First-principles data

CdSc7In8Te16 [C2/m, monoclinic]
functional: r2SCAN+rVV10
volume: 29.9 Å³/atom

LiMgB3C3 [P6322, hexagonal]
functional: r2SCAN+rVV10
volume: 8.7 Å³/atom

ThSbF [P-6m2, hexagonal]
functional: r2SCAN+rVV10
volume: 22.8 Å³/atom

Tb6N5 [P-3m1, trigonal], no spin
functional: r²SCAN
volume: 16.6 Å³/atom

Al8OsW11O48 [P1]
functional: r2SCAN0
volume: 15.1 Å³/atom

Na3BO4 [P21/c, monoclinic]
functional: HSE06
volume: 12.3 Å³/atom

ScGe2Te2 [R-3m]
functional: PBEsol
volume: 27.5 Å³/atom

Sb3AsS4Br4 [P1, triclinic]
functional: r2SCAN+rVV10
volume: 26.6 Å³/atom

Zn16Ge7Te32 [P-42m, tetragonal], no spin
functional: r2SCAN+rVV10
volume: 30.6 Å³/atom

Ga2Ti43O22 [P3m1, trigonal]
functional: r²SCAN
volume: 12.3 Å³/atom

YTeBr [Pnma, orthorhombic]
functional: r2SCAN+rVV10
volume: 31.5 Å³/atom

SrZrRu3Sn2 [P4/nmm, tetragonal]
functional: r2SCAN+rVV10
volume: 20.2 Å³/atom